DFT results

BaPd3Cu2 (P6/mmm) by r2SCAN+rVV10 => formation energy -0.4 eV/atom
Na3GeTe3 (P21/c) by r2SCAN+rVV10 => formation energy -0.8 eV/atom
Mg2ZnAs2 (P3m1) by G0W0@r2SCAN (with r2SCAN's spin-orbit coupling added) => calculated least direct gap by G0W0 with spin-orbit coupling 1.56 eV, calculated excess of the least direct gap over the band gap by G0W0 with spin-orbit coupling 0.23 eV
orthorhombic Y2W3O12, F at an interstitial site by the study of a defect (r2SCAN, against HSE06's band edges) => defect's formation energy in mid-gap, under the growth that favours it 1.04 eV, interstitial's formation energy in mid-gap, from its element -2.05 eV
Ga3O3N (Imm2) by DFT-r2SCAN => volume 10 Å³/atom
SrNiZn (C2/m) by DFT-r2SCAN => net magnetic moment 0.0 μB/atom
langasite-type La3Ga5ZrO14 by HSE06 with spin-orbit coupling where it matters, at 300 K => density-of-states mass of the electrons in HSE06 0.44 mₑ
Bi3NbO7 (C2221), Na at an interstitial site by r2SCAN, against HSE06's band edges => defect's donor level, below the conduction-band bottom 0.06 eV, defect's deepest level, from the nearer band edge 0.06 eV